First-principles data

SnAlSr (P6_3/mmc) by r2SCAN -> bulk modulus 42 GPa
LaOSe (I4/mmm) by PBE -> energy above competing phases 52 meV/atom